Calculated properties

MS2 gives tetragonal BiNbSc (I4/mmm) an electronic density of states near the Fermi level (within about 0.2 eV) of 0.690 states/eV per atom.
HISS predicts that BeCd3S2Te2 (R3m) has an electron effective mass m* of 0.18 m₀.
GW (G0W0@HSE06) gives cubic AlCr (Fd3̄m) ((110) biaxial strain, ε = -1.5%) a calculated minimum direct energy gap of 1.380 eV.
DFT-PBEsol predicts that tetragonal Pb₄S₅Zn (I4) has a lowest optical-branch frequency at the BZ center (negative for an imaginary mode) of -31.09 1/cm.
DFT-PBEsol predicts that Ti5Ni3 (P4/mmm) has an average volume per atom of 13.9 Å3/atom.
PET-MAD-S 1.6 (machine-learned potential) predicts that rhombohedral Al₄As₃In₃P₄ (R3m) (at 4.5 GPa) has an average volume per atom of 22.4 Å3/atom.
SevenNet-0 (machine-learned potential) gives triclinic CrFe₂S₄ (P1̄) an E_form of -0.52 eV per atom.
DFT-PBEsol predicts that tetragonal Fe₂GeMn₄Si (P4̄m2) ((001) biaxial strain, ε = -3.6%) (remark: doubtful) has an average volume per atom of 10.6 Å3/atom.